DFT results

Q: What does r2SCAN give for Ni₂TmP₂ (space group No. 139)?
A: The interband ε2 at 3 eV is 13 and the interband ε2 at 5 eV is 8.0.

Q: What does r2SCAN+U give for UCrAlO₆ (space group No. 163)?
A: The occupation n_3p per Al atom is 0.6, the mean energy of the filled aluminum 3p states measured from the valence band edge is -4.74 eV, the occupation n_3d per Cr atom is 4.1, the mean energy of the filled chromium 3d states measured from the valence band edge is -2.20 eV, the occupation n_6d per U atom is 1.6 and the mean energy of the filled uranium 6d states measured from the valence band edge is -4.44 eV.

Q: What does r2SCAN give for Ga₃IrMg₃Ge₂ (space group No. 189)?
A: The lightness in the CIE L*a*b* color space is 78, the CIELAB red-green coordinate a* is -1, the CIELAB b* (+ yellow, − blue) is -2 and the chroma C* is 2.

Task: estimate the r2SCAN result for Pd₆TeSe (space group No. 38).
Answer: formation energy from the elements -0.19 eV/atom

Task: estimate the r2SCAN result for Zr₇AmO₁₆ (space group No. 1).
Answer: closest Zr–O contact distance 2.03 Å and closest Am–O contact distance 2.16 Å

Task: estimate the r2SCAN+rVV10 result for CdBF₄I (space group No. 12).
Answer: conduction-band effective mass at 9° from the c axis 0.45 m₀, electron effective mass at 9° from the normal to the bc plane 0.65 m₀ and effective mass of electrons along the crystallographic b axis 0.75 m₀

Task: estimate the r2SCAN result for Sn₂InMg₅ (space group No. 71).
Answer: lightness in the CIE L*a*b* color space 89, CIELAB red-green coordinate a* 1, CIELAB b* (+ yellow, − blue) -2 and chroma C* 2

Task: estimate the r2SCAN result for Ga₈Rh₃Tm₃ (space group No. 71).
Answer: stiffness coefficient c11 184 GPa, stiffness coefficient c12 79.3 GPa, stiffness coefficient c13 71.4 GPa, stiffness coefficient c22 155 GPa, stiffness coefficient c23 82.5 GPa and stiffness coefficient c33 168 GPa

Task: estimate the r2SCAN result for Ba3WO6 (space group P1).
Answer: B/G ratio 2.54, longitudinal sound velocity 4.53 km s⁻¹, sound velocity vT (shear mode) 2.30 km s⁻¹, vm 2.58 km s⁻¹, Debye temperature 303 K and κ_min 0.79 W m-1 K-1

Task: estimate the r2SCAN result for the Mössbauer hyperfine parameters of 119Sn in Sn₄Pd₂Ce (space group No. 63).
Answer: average isomer shift relative to CaSnO₃ or SnO₂ 2.07 mm/s

Q: What does r2SCAN give for CuNi₂Mg₂Sc₅ (space group No. 127)?
A: The reflectance at 450 nm is 52 %, the reflectance at 550 nm is 50 %, the reflectance at 633 nm is 54 % and the reflectance at 650 nm is 55 %.

Task: estimate the r2SCAN+U+rVV10 result for CsMnRhCl6 (space group P312).
Answer: closest Rh–Cl contact distance 2.35 Å, closest Mn–Cl contact distance 2.53 Å and closest Cs–Cl contact distance 3.41 Å

Q: What does r2SCAN give for Hf5TiRu4 (space group P4/mmm)?
A: The ⟨V_Bader⟩(Hf) is 14.6 Å³, the ⟨V_Bader⟩(Ti) is 15.8 Å³ and the ⟨V_Bader⟩(Ru) is 21.4 Å³.

Q: What does r2SCAN give for Ir₃Ni (space group No. 65)?
A: The Curie point is 447 K, the mean-field transition temperature TMF is 578 K, the Weiss temperature is 529 K and the spin wave (SW) bandwidth WSW is 689 meV.

Q: What does r2SCAN give for Ni₂CaSi (space group No. 63)?
A: The lightness in the CIE L*a*b* color space is 78, the CIELAB red-green coordinate a* is -2, the CIELAB b* (+ yellow, − blue) is 5 and the chroma C* is 5.

Q: What does r2SCAN give for Ir₇Ni₂Y₃ (space group No. 166)?
A: The bulk modulus is 219 GPa.

Q: What does r2SCAN+U give for AgCuPtO4 (space group Imma)?
A: The ⟨V_Bader⟩(Ag) is 17.9 Å³, the ⟨V_Bader⟩(Cu) is 10.0 Å³, the ⟨V_Bader⟩(Pt) is 12.5 Å³ and the ⟨V_Bader⟩(O) is 11.2 Å³.

Task: estimate the r2SCAN+rVV10 result for AuGe₃Te₄ (space group No. 44).
Answer: ωp 4.58 eV, square root of the mean-square Fermi velocity 8.20 ×10⁵ m/s, electrical resistivity times electron MFP 20.2 ×10⁻¹⁶ Ω m², minimum plasma frequency 3.40 eV, maximum Drude plasma frequency 6.12 eV and ρ × λ (best axis) 12.3 ×10⁻¹⁶ Ω m²

Q: What does r2SCAN+rVV10 give for SnK₄Se₄ (space group No. 62)?
A: The energy separation between the two highest valence bands is 0.00 eV.

Task: estimate the r2SCAN+U result for FeSrF₅ (space group No. 8).
Answer: mean combined spin moment of each Fe atom and the polarization it induces 5 μ_B

Task: estimate the r2SCAN result for Pt₂NiSc₂ (space group No. 71).
Answer: occupation n_3d per Sc atom 1.8, occupied Sc 3d band centre relative to EF -2.78 eV, occupation n_3d per Ni atom 8.9, occupied Ni 3d band centre relative to EF -1.40 eV, occupation n_5d per Pt atom 9.0 and occupied Pt 5d band centre relative to EF -4.10 eV

Q: What does r2SCAN+U give for FeSrF₄ (space group No. 15)?
A: The average QTAIM charge of Sr is 1.73 e, the average QTAIM charge of Fe is 1.59 e and the average QTAIM charge of F is -0.83 e.

Q: What does r2SCAN give for CaAu2SnGe (space group P4/nmm)?
A: The ωp is 5.52 eV, the square root of the mean-square Fermi velocity is 8.64 ×10⁵ m/s, the electrical resistivity times electron MFP is 14.4 ×10⁻¹⁶ Ω m², the minimum plasma frequency is 5.42 eV, the maximum Drude plasma frequency is 5.72 eV and the ρ × λ (best axis) is 14.3 ×10⁻¹⁶ Ω m².

Task: estimate the r2SCAN result for TaRhPtCu (space group I-4m2).
Answer: occupation n_3d per Cu atom 9.7 and occupied Cu 3d band centre relative to EF -3.02 eV

Q: What does r2SCAN+rVV10 give for cesium copper trichloride (CsCuCl₃) (space group No. 12)?
A: The formation energy relative to the convex hull is 6 meV per atom, the E_coh is 3.24 eV/atom and the ρ_calc is 3.85 g/cc.

Q: What does r2SCAN give for Zr2TiIn3 (space group Cmmm) (remark: metallic, and in good metals electrons carry most of the heat)?
A: The B/G ratio is 1.72, the longitudinal sound velocity is 4.79 km s⁻¹, the sound velocity vT (shear mode) is 2.74 km s⁻¹, the vm is 3.05 km s⁻¹, the Debye temperature is 328 K and the κ_min is 0.75 W m-1 K-1.

Task: estimate the r2SCAN shifted to the HSE06 gap result for NpBiK₂O₆ (space group No. 225).
Answer: α_direct at λ = 589 nm 0.0088 per μm and ideal solar cell efficiency for a 0.5 μm thick absorber with direct absorption only 2.2 %

Task: estimate the HSE06 result for FeTeS (space group No. 31).
Answer: calculated VBM–CBM gap 1.30 eV

Task: estimate the r2SCAN result for IrPaNa₂O₆ (space group No. 12).
Answer: ωp 1.27 eV, square root of the mean-square Fermi velocity 1.68 ×10⁵ m/s, electrical resistivity times electron MFP 52.6 ×10⁻¹⁶ Ω m², minimum plasma frequency 0.34 eV, maximum Drude plasma frequency 1.64 eV and ρ × λ (best axis) 34.4 ×10⁻¹⁶ Ω m²

Task: estimate the r2SCAN+U+rVV10 shifted to the HSE06 gap result for cesium hexachlorotungstate(V) (CsWCl₆) (space group No. 15).
Answer: n at 589 nm along the indicatrix axis 3° from the crystallographic c axis 2.29, refractive index at 589 nm for light polarized along b 2.33 and refractive index n for 589 nm light polarised nearly normal to the b–c plane 2.37

Task: estimate the r2SCAN+rVV10 result for PdPt3Te8 (space group C2/m).
Answer: volume 24.8 Å³ per atom

Q: What does r2SCAN give for Ni₁₄FeGe (space group No. 38)?
A: The net spin moment is 0.75 μ_B/atom.